β-Si3N4(0001) with OH and NH coverages of 6.0 and 6.0 nm⁻², etch step (*N)SiF3 + HF(g) + NH3(g) → *NH + NH3(g) + SiF4(g) (HF breaking the last Si-N back bond, with NH3 as the proton's relay; once the site has reacted with 2 HF), in-plane cell area of 1.50 nm²
functional: transition-state theory on rev-vdW-DF2//r²SCAN+rVV10
remark: r2SCAN+rVV10 missed its lab check on barriers; a higher saddle may lie on the way; a proton is already shared or passed in the adsorbed state; the adsorbed state has already changed a bond; the surface is metastable, as it has a lower form
log10 of the forward rate constant (s⁻¹) at 25 °C, starting from the adsorbed reactant: -8.2
log10 of the forward rate constant (s⁻¹) at 250 °C, starting from the adsorbed reactant: 0.7

(101) face of α-cristobalite (SiO2) bearing 4.9 single silanols (≡Si–OH) per square nanometre, reaction O-SiH2(NEt2)* + N2H4 → O-SiH2(NHNH2)* + HNEt2 (co-reactant's ligand exchange; following O-H* + SiH2(NEt2)2 → O-SiH2(NEt2)* + HNEt2; the grafted Si is bonded to one O of the surface), simulation cell of area 1.63 nm²
functional: r²SCAN+rVV10
remark: not checked against measurements; the by-product is still bonded
reaction energy ΔE from non-interacting reactants to adsorbed products, desorption not included: -0.22 eV
desorption energy E_des of the gaseous product: 0.31 eV

3C-CSi, Ti on the C site, q = +1, S = 1/2, Ti displaced into an interstitial-vacancy-like configuration, defect density 1e20 cm⁻³, without electron-phonon scattering
functional: HSE06 (partly with r²SCAN force constants) + T-matrix and Boltzmann transport
remark: the same calculation in r2SCAN missed its lab check on dopants that give free carriers; the defect's scattering is probably a little low; leaves out scattering by the defect's spin or reorientation; may not be converged in the phonon mesh; from a small supercell, whose images affect the defect strongly
κL (300 K, boundary MFP 20 nm): 25.2 W/mK
κL (300 K, boundary MFP 100 nm): 47.0 W/mK
κL (300 K, boundary MFP 1000 nm): 76.0 W/mK

H_O centre in a-In2O3 computed in 150-atom cells, total charge +1, r(H–In)₁ = 1.92 Å, r(H–In)₂ = 1.95 Å, r(H···O) = 2.79 Å to the nearest O
functional: r2SCAN
remark: a learned potential made the glass; this method's wavenumbers just missed their lab check
highest harmonic vibrational frequency of H: 1367 cm⁻¹
Bader charge of H: -0.46 e

amorphous In-Ga-Zn oxide (In:Ga:Zn = 3:2:1), O atom (bonded to 4 In; 3.95 Å from the defect) at an O vacancy holding one H (charge -1; as H on metal; the missing O was bonded to 2 In, 1 Ga and 1 Zn; nearest metals Ga at 2.1 Å, In at 2.1 Å, Zn at 2.5 Å, In at 2.5 Å and In at 3.6 Å)
functional: LAK on r²SCAN geometries
remark: such values missed their lab check; a learned potential made the glass; metals trap two of the electrons, and in HSE06 such forms are almost never as stable as charge +1; includes a lasting rearrangement of the glass
¹⁷O quadrupole coupling C_Q (eQV_zz/h): -2.07 MHz

amorphous InGaZnO_x (In/Ga/Zn molar ratio 2/2/1), O atom (of a hydroxyl; neighbours In at 2.32 Å (which has 6 O), In at 2.34 Å (5 O), In at 2.35 Å (6 O); H at 0.989 Å; 0.99 Å from the defect) at interstitial H (charge +1; as a hydroxyl; nearest metals In at 2.7 Å, Zn at 2.9 Å, In at 3.0 Å, Zn at 3.0 Å and In at 3.0 Å), 1 eV broadening, energies calibrated against the measured ZnO peak
functional: LAK with a full core hole on r²SCAN geometries
remark: not checked against measurements; a learned potential made the glass; includes a lasting rearrangement of the glass
oxygen K-edge photoabsorption cross section at peak 1 of 3: 0.69 Mb
X-ray absorption cross-section σ at the 2nd of 3 O K-edge peaks: 1.40 Mb
σ_abs at the 3rd of 3 O K-edge peaks: 0.52 Mb

otherwise H-covered Si(001)-2×1, with its top layer of Ge, reaction Ga(C2H5)2* → GaH(C2H5)* + C2H4(g) (β-hydride elimination; the group's β H atom goes to the Ga atom that bore the alkyl) at the two atoms of one dimer (Ge-Ga(C2H5)2 and Ge-H), simulation cell of area 2.36 nm²
functional: transition-state theory on HSE06-D3(BJ)//r²SCAN+rVV10
remark: not checked against measurements; the products lie above the transition state
log₁₀(k/s⁻¹) for barrier crossing at 400 °C: 2.1
log₁₀(k/s⁻¹) for barrier crossing at 600 °C: 4.4
log₁₀(k/s⁻¹) for barrier crossing at 800 °C: 5.9
log₁₀(k/s⁻¹) for barrier crossing at 1000 °C: 6.9

O2Ti in P42/mnm, decohesion between adjacent (001) planes, rutile structure, cleaved between atomic layers 1.48 Å apart, both surfaces terminated by Ti and O
functional: r2SCAN
remark: on a k-mesh that may miss the band edges
calculated band gap at a rigid opening of 0.15 Å: 2.17 eV
calculated band gap at a rigid opening of 0.3 Å: 2.14 eV
calculated band gap at a rigid opening of 0.45 Å: 2.13 eV
calculated band gap at a rigid opening of 0.49 Å: 2.12 eV
calculated band gap at a rigid opening of 0.6 Å: 2.12 eV
calculated band gap at a rigid opening of 0.8 Å: 2.10 eV

first transition state in the aqueous cleavage of the Si-B bond of SiH2(OH)-BH3⁻ (a cluster model of boron-doped silicon) by water (helped by NH3), 3 further explicit waters, etchant at 1 mol/L, direct path with no adduct; at this point: 2 H transfers
functional: ωB97M-V/SMD//B3LYP-D4
Si–B(leaving group) Wiberg bond index: 0.95
intrinsic atomic orbital partial charge on the central silicon atom: 0.97 e
IAO partial charge of the leaving boron atom: -0.61 e

diffusion of the interstitial Cu along the Σ5 (210)[001] symmetric tilt grain boundary in rock-salt TiN
functional: RPBE
remark: not checked against measurements
migration energy along [001]: 0.68 eV
migration energy along [1-20]: 4.22 eV
minimum migration barrier over directions, relative to the bulk value: -0.40 eV
migration barrier in the easiest direction minus the bulk's, plus the segregation energy: -6.83 eV

amorphous indium gallium zinc oxide (In:Ga:Zn = 1:1:2 in atomic ratio) with interstitial hydrogen, independent structural model 3 with 162 atoms
functional: DD-PBE0 + transition-state theory with r²SCAN prefactors
remark: a learned potential made the glass; the activation energy is too high, to judge by measurements
effective activation energy of defect diffusion, charge state +1, 100 to 400 °C: 0.91 eV
common logarithm of the pre-exponential diffusion constant D₀ in cm² s⁻¹, charge state +1, 100 to 400 °C: -1.9

NH3* dissociating to NH2* + H* on Ru(0001) at 1.9 Me-amd/nm², 1.59 nm² cell, Me-amd: N,N'-dimethylacetamidinate
functional: harmonic transition-state theory on r²SCAN+rVV10//rev-vdW-DF2
remark: the same calculation in rev-vdW-DF2 missed its lab check on clean surfaces' barriers; any barrier to entering the layer is left out
log₁₀ of the reaction probability per gas-surface collision at 300 °C, without blocking by the layer: -4.9

C interstitial defect in the vicinity of the nitrided SiO2/4H-SiC{0001} polar-face interface, 0.6 Å into the amorphous SiO2 from interface 2, the C face, (000-1), of 4H-SiC against nitrided SiO2, bonded to 1 C + 1 O at charge +2, bonded to 1 C + 1 O + 1 Si at charge -2
functional: HSE06
remark: one site in one model; one charge is only metastable; includes a wider rearrangement of the stack; this method missed its lab check
+1/0 CTL referenced to the 4H-SiC VBM: -0.02 eV
EC − E(+1/0) for 4H-SiC: 3.15 eV
+1/0 trap level above the valence band edge of amorphous SiO2: 2.26 eV
conduction band minimum of amorphous SiO2 minus the (+1/0) charge transition level: 5.22 eV

H-terminated diamond(111) (one H per surface C atom), band of the C-H stretch of CH bonded to three C (5 modes per cell) at the reacting site before the step C-H* + Hf(NMe2)4 → C-Hf(NMe2)3* + HNMe2, simulation cell of 0.9 nm²
functional: PBEsol
remark: not checked against measurements
IIR per cell (E ⊥ surface): 64 km/mol

bare monoclinic HfO2(-111), reaction AlMe2(OiPr) → AlMe(OiPr)* + Me* (dissociative adsorption), 1.31 nm² cell
functional: r²SCAN+rVV10
remark: this method missed its lab check on barriers; a lower path may exist
activation energy Ea measured from the adsorbed state: 0.61 eV
transition-state energy relative to the separated reactants: -2.89 eV
reverse activation barrier Ea,r: 0.29 eV

gaseous SiPh(OMe)3, name: trimethoxy(phenyl)silane
functional: binary-encounter-Bethe (BEB) theory on G0W0 levels//ωB97X-D3(BJ)
remark: not checked against measurements
electron energy E_max at peak ionization cross section: 77 eV

aqueous conversion of [Pd(C2H7NO)2]²⁺ (square planar, singlet, ligand bound by 2 alcohol OH and 2 amine N, protonated at coordinated alcohol O ×2) to [Pd(C2H7NO)2(H2O)]²⁺ (square planar, singlet, ligand bound by 1 alcohol OH and 2 amine N, protonated at alcohol O and coordinated alcohol O), balanced by liquid water; ligand, in any protonation state: ethanolamine
functional: r²SCAN-D4/SMD//B3LYP-D4 with no outer waters
remark: not checked against measurements
standard Gibbs energy change at 25 °C: 8.0 kJ/mol

Hf_In defect near the interface between amorphous HfO2 and the amorphous In3GaZn2O8 beneath it, distance to interface 1 = 6.6 Å, in a-In3GaZn2O8, O coordination number 6
functional: r2SCAN
remark: one site in one model; shallow levels aren't counted
Fermi-level-independent charge state in the band gap of amorphous In3GaZn2O8: 1 e

rutile SnO2 in P42/mnm, N on O's site next to N on O's site, charge +1, spin 1/2, about C1 symmetry, nucleus: Sn with 5 O at 2.03 to 2.08 Å and 1 N at 2.13 Å, 2.13 Å from the atom with the most spin
functional: HSE06
remark: this charge is never the stable one; the isotropic part lacks core polarization
Fermi contact term of the ¹¹⁹Sn hyperfine interaction: 331 MHz
¹¹⁹Sn dipolar hyperfine coupling T (A∥ = a_iso + 2T): 8.94 MHz

bare Co(0001), reaction Br* + H* → HBr (ligand's removal by adsorbed hydrogen; following HBr → Br* + H*), 0.84 nm² cell
functional: r²SCAN+rVV10
remark: not checked against measurements; a higher saddle may lie on the way; a lower path may exist
forward activation energy: 2.21 eV
reverse barrier from the adsorbed products: 0.01 eV
max(Ej − Ei) over all states i and later states j of the reaction path, including the desorbed state: 2.57 eV

InSb (F-43m) with S on 1.56% of the Sb sites (2.3×10²⁰ cm⁻³), periodic array of neutral dopants, at the undoped r2SCAN+rVV10 lattice, site symmetry -43m
functional: r2SCAN
remark: not checked against measurements
average bond length around S: 2.703 Å
S offset from the regular lattice position: 0.00 Å
average nearest-neighbor distance of the replaced atom in the undoped crystal: 2.824 Å

amorphous InGaZnO_x (In/Ga/Zn molar ratio 10/1/1), Ga atom (bonded to 4 O; to 5 O without the defect; 2.19 Å from the defect) at an O vacancy with one H 3.3 Å away (charge -1; as H on metal; the missing O was bonded to 2 Ga and 1 Zn; the metals nearest to the vacant site are Ga at 1.6 Å, In at 2.0 Å, Ga at 2.2 Å, Zn at 3.3 Å and In at 3.7 Å)
functional: HSE06 on r²SCAN geometries
remark: such values missed their lab check; a learned potential made the glass; it may ionize in a larger cell; metals trap two of the electrons, and in HSE06 such forms are almost never as stable as charge +1; includes a lasting rearrangement of the glass
⁷¹Ga NMR quadrupolar coupling parameter C_Q: -28.1 MHz

bare Mo(110), F atom (bonded to Ta, and to Mo of the surface; one of 3 alike) of intact adsorbed TaF5, coverage 0.89 per nm²
functional: RPBE ΔSCF on r²SCAN+rVV10 geometries
remark: its lab check passed, but had no case like this; partly dissociated, with a bond stretched by over 18%
EB(F 1s) (EF = 0, calibrated to one experimental line): 684.89 eV

aqueous Si-Si bond oxidation reaction Si(SiH3)F2-SiH3 + H2O2 (cluster model of silicon), stepwise oxidative pathway, 1 M etchant, 6 added explicit waters
functional: LC-ωPBE-D3(BJ)/SMD//B3LYP-D4
remark: this method missed its lab check; the change with temperature is unreliable
log10 of the pseudo-first-order Eyring rate constant per bond in s⁻¹ at 80 °C and 1 mol/L etchant: -1.3